With DFT-PBE, we obtain for L12 PdAu3 (remark: doubtful) a density of states N(E) averaged over approximately EF ± 0.4 eV of 0.377 states/eV per atom.
With RPBE, we obtain for a neutral Ta-on-Si antisite (next to 3 Nb, 9 Si and 2 Ta) in Ta2NbSi6 [C222] (36-atom cell) a density of states N(E) averaged over approximately EF ± 0.4 eV of 0.332 states/eV per atom.
With optB88-vdW, we obtain for V_S^{0} (site 2 of 7) in TaW3S7Se [P3m1, No. 156] (simulation box of 36 atoms) a density of states N(E) averaged over approximately EF ± 0.4 eV of 0.200 states/eV per atom.
Calculations on V_Se^{0} (site 2 of 4) in Hf3SSe4Te [P3m1, No. 156] (simulation box of 36 atoms) with PBE+D3(BJ) yield a density of states N(E) averaged over approximately EF ± 0.4 eV of 0.290 states/eV per atom.
Calculations on MoN (molybdenum mononitride) [P63/mmc, No. 194] with DFT-PBEsol yield a density of states N(E) averaged over approximately EF ± 0.4 eV of 0.446 states/eV per atom.
Calculations on NbCrN [P4/nmm, No. 129] with LDA (VWN) yield a density of states N(E) averaged over approximately EF ± 0.4 eV of 0.393 states/eV per atom.
Calculations on Nb6CN2 [P-31m, No. 162] with LAK yield a density of states N(E) averaged over approximately EF ± 0.4 eV of 0.337 states/eV per atom.
Calculations on zinc-blende SnGe with PW91 yield a density of states N(E) averaged over approximately EF ± 0.4 eV of 0.081 states/eV per atom.
With DFT-PBEsol, we obtain for YFeNi4 [P-6m2, No. 187] a density of states N(E) averaged over approximately EF ± 0.4 eV of 1.119 states/eV per atom, a spin polarization near the Fermi level of -44.05 % and a maximum spin magnetic moment on a single atom of 2.517 Bohr magnetons.
With optB88-vdW, we obtain for Bi substituting for Te (next to 3 Pd) in PdPtTe2 [R3m] (1 in 14) a density of states N(E) averaged over approximately EF ± 0.4 eV of 0.476 states/eV per atom.
With DFT (LDA), we obtain for SbVSe4 [P-6m2, No. 187] a density of states N(E) averaged over approximately EF ± 0.4 eV of 0.591 states/eV per atom, a spin polarization near the Fermi level of -11.80 % and a maximum spin magnetic moment on a single atom of 0.783 Bohr magnetons.
Calculations on Cr3Si-type trimolybdenum silicide with DFT-PBEsol yield a density of states N(E) averaged over approximately EF ± 0.4 eV of 0.478 states/eV per atom.
Calculations on Hf_Sc in Sc (scandium) [Fm-3m, No. 225] (substituted fraction x = 1/27) with DFT-PBEsol yield a density of states N(E) averaged over approximately EF ± 0.4 eV of 1.728 states/eV per atom.
With vdW-DF, we obtain for Sb_Si (next to 2 Ge, 1 Ir and 5 Ni) in IrNi3GeSi3 [Pm, No. 6] (x_Sb = 8.33%) a density of states N(E) averaged over approximately EF ± 0.4 eV of 0.298 states/eV per atom.
Calculations on Bi_Ta (site 2 of 2) in TaWN2 [Pmm2, No. 25] (substituted fraction x = 1/6) with AM05 yield a density of states N(E) averaged over approximately EF ± 0.4 eV of 0.347 states/eV per atom.
With DFT-PBEsol, we obtain for RbCd4As3 [C2/m, No. 12] a density of states N(E) averaged over approximately EF ± 0.4 eV of 0.082 states/eV per atom.
With DFT-PBEsol, we obtain for HfSnWGeO8 [Imm2, No. 44] a density of states N(E) averaged over approximately EF ± 0.4 eV of 0.259 states/eV per atom and an energy of mixing ΔE_mix (reference states: HfSn2GeO8 and HfW2GeO8, both in space group Immm) of 35.47 meV per atom.
With DFT-PBE, we obtain for V_Mo^{0} in MoAl5 [R-3c, No. 167] (simulation box of 48 atoms) a density of states N(E) averaged over approximately EF ± 0.4 eV of 0.287 states/eV per atom.
Calculations on MnP-type palladium monogermanide [Pnma, No. 62] with SCAN yield a density of states N(E) averaged over approximately EF ± 0.4 eV of 0.271 states/eV per atom.
Calculations on As_Sn (3-fold site) in Ge2Si3C3Sn2 [R3m, No. 160] (substituted fraction x = 1/8) with DFT-r2SCAN yield a density of states N(E) averaged over approximately EF ± 0.4 eV of 0.124 states/eV per atom.
Calculations on V_Nb^{0} in AlB2-type niobium diboride [P6/mmm, No. 191] (simulation box of 24 atoms) with SCAN yield a density of states N(E) averaged over approximately EF ± 0.4 eV of 0.244 states/eV per atom.
With DFT-PBE, we obtain for Sc5Ta5Ge6 [Pm, No. 6] a density of states N(E) averaged over approximately EF ± 0.4 eV of 0.643 states/eV per atom.
With PBE+D3(BJ), we obtain for Br_S (site 2 of 6) in TaMo3S6Se2 [Pm, No. 6] (substituted fraction x = 1/12) a density of states N(E) averaged over approximately EF ± 0.4 eV of 0.154 states/eV per atom.
With DFT-PBEsol, we obtain for Ga_Al in Ni12Al2BiSb [Fmm2, No. 42] (substituted fraction x = 1/4) a density of states N(E) averaged over approximately EF ± 0.4 eV of 0.813 states/eV per atom.
Calculations on Ta2NbSi9C12 [P31m, No. 157] with DFT-PBE yield a density of states N(E) averaged over approximately EF ± 0.4 eV of 0.286 states/eV per atom and an energy of mixing ΔE_mix (reference states: TaSi3C4 and NbSi3C4, both in space group P3m1) of -0.026 meV per atom.
With DFT-r2SCAN, we obtain for V_Nb^{0} (site 2 of 2) in HfTaNb2N4 [P3m1, No. 156] (simulation box of 32 atoms) a density of states N(E) averaged over approximately EF ± 0.4 eV of 0.271 states/eV per atom.
With DFT-r2SCAN, we obtain for Co3Fe2Ni [Pmm2, No. 25] a density of states N(E) averaged over approximately EF ± 0.4 eV of 0.820 states/eV per atom, a spin polarization near the Fermi level of -69.39 % and a maximum spin magnetic moment on a single atom of 2.862 Bohr magnetons.
Calculations on Sb_Te (site 2 of 6) in HfZrSeTe3 [P3m1, No. 156] (substituted fraction x = 1/18) with optB88-vdW yield a density of states N(E) averaged over approximately EF ± 0.4 eV of 0.308 states/eV per atom.
With PBE+D3(BJ), we obtain for Se_Mo^{0} in TaMoS2Se2 [P-6m2, No. 187] (simulation box of 24 atoms) a density of states N(E) averaged over approximately EF ± 0.4 eV of 0.519 states/eV per atom.
Calculations on a neutral B vacancy in NaPt3B [P6/mmm] (30-atom cell) with DFT-PBE yield a density of states N(E) averaged over approximately EF ± 0.4 eV of 0.357 states/eV per atom.
Calculations on CoRu3 [Pm-3m] with WC yield a density of states N(E) averaged over approximately EF ± 0.4 eV of 1.175 states/eV per atom.
Calculations on V_Zr^{0} in HfZrTiN3 [Imm2, No. 44] (simulation box of 30 atoms) with DFT-PBEsol yield a density of states N(E) averaged over approximately EF ± 0.4 eV of 0.311 states/eV per atom.